When monoclinic ordered Cd0.25Zn0.5Hg0.25Se0.25Te0.75 (Cm) (+1% biaxial strain in the (001) plane) is calculated with HSE06 (remark: without LO-TO splitting), the maximum zone-center phonon frequency (no LO-TO splitting) is 177 cm⁻¹.
When rhombohedral titanium zirconium molybdenum carbide (Ti4ZrMo3C4) (R3m) is calculated with PET-MAD-S 1.6 (machine-learned potential), the lowest zone-center optical phonon frequency (negative if imaginary) is 158.6 cm⁻¹.